Calculations on Sn2CGe [P63mc] with PBE yield a N(E) within ~0.2 eV of EF of 0.199 states/eV per atom.
Calculations on Ta-site vanadium (site 1 of 5) in NbTa5C3 [Cm] (10% V-doped) with LDA yield a N(E) within ~0.4 eV of EF of 0.367 states/eV per atom.
With PBE0, we obtain for MgB2TiO6 [R-3] a calculated largest gap near EF of 5.401 eV and a calculated energy gap between occupied and unoccupied states of 5.401 eV.
Calculations on Sn4HfS10 [C2/m] with PBE+D3(BJ) yield a formation energy of -0.8 eV atom⁻¹.
With PBE, we obtain for the (100) surface of CaMoS2Cl [I-4m2] (5.7 Å film) a work function of 4.3 eV.
With r²SCAN, we obtain for a neutral W-on-Se antisite defect (WSe) (next to 3 Mo) in MoWSe4 [P-6m2] (24-atom simulation cell) a total spin magnetic moment of the cell of 2 μ_B and a max. atomic spin moment ms of 0.982 μ_B.
Calculations on C-site S (SC) in HfC [I4/mmm] (+1% (001) epitaxial strain, dopant fraction 1/16) with PBE yield a N(E) within ~0.4 eV of EF of 0.160 states/eV per atom.
Calculations on a 2D form of SiMoN2H4 [Amm2] (layer count 2) with rev-vdW-DF2 yield a VBM depth below vacuum of 6.5 eV.